Relaxed structures from a DFT study of rock-salt MgO; (111) film at 0% biaxial strain

They can include metastable forms, forms that only their symmetry keeps from distorting, and reference structures, such as a clean host or a free molecule. Many lattices were held, and may come from another functional. Learned potentials proposed many of the starting structures, and made any amorphous part.

A crystal, started in the rock salt structure (MgO), relaxed in r2SCAN+rVV10 while clamped as a (111) film:
{"group": "Fm-3m", "cell": {"a": 4.187}, "sites": [["Mg", "4b", 0, 0, 0.5], ["O", "4a", 0, 0, 0]]}
